ordered Ga$_{0.25}$Al$_{0.75}$As (Cm, no. 8) by r2SCAN -> lattice constant a 14.89 Å, lattice constant b 4.004 Å, lattice constant c 6.930 Å, density 4.091 g/cm³, mean distance to the nearest neighbour 2.454 Å, β of the conventional cell 117.7 °
perovskite LaTiNO$_{2}$ (Imma, no. 74) by PBEsol -> lattice constant a 5.486 Å, lattice constant b 7.908 Å, lattice constant c 5.555 Å, density 6.416 g/cm³, mean distance to the nearest neighbour 2.069 Å, shortest distance from Ti to another atom 1.972 Å
BaMnAu₂ (P4/mmm) by PBEsol -> lattice constant a 3.431 Å, lattice constant c 7.486 Å, density 11.05 g/cm³, mean distance to the nearest neighbour 2.941 Å, shortest distance from Au to its first shell of neighbours 2.795 Å, longest distance from Au to its first shell of neighbours 2.800 Å
GdNi$_{9}$Pb$_{2}$ (P4/mbm, no. 127) by PBE+U -> lattice constant a 8.286 Å, lattice constant c 4.974 Å
TaNbW$_{2}$Mo$_{2}$ (Amm2, no. 38), +0.8% (100) biaxial strain by PBEsol -> lattice constant a 3.157 Å, lattice constant b 4.557 Å, lattice constant c 13.57 Å, density 14.18 g/cm³, mean distance to the nearest neighbour 2.722 Å, shortest distance from Mo to its first shell of neighbours 2.697 Å
InGaSeTe (R3m, no. 160) by PBE+D3(BJ) -> lattice constant a 4.049 Å, lattice constant c 24.82 Å, density 5.529 g/cm³, mean distance to the nearest neighbour 2.639 Å, shortest distance from Te to its first shell of neighbours 2.801 Å, longest distance from Te to its first shell of neighbours 2.801 Å
thiospinel LiTi$_{2}$S$_{4}$ by PBEsol -> lattice constant a 10.02 Å, density 3.047 g/cm³, mean distance to the nearest neighbour 2.339 Å
KLaTi$_{2}$O$_{6}$ (Amm2, no. 38), under uniaxial strain of -1% in the [100] direction by PBEsol -> lattice constant a 7.726 Å, lattice constant b 5.515 Å, lattice constant c 5.518 Å, density 5.223 g/cm³, mean distance to the nearest neighbour 2.068 Å, shortest distance from K to its first shell of neighbours 2.733 Å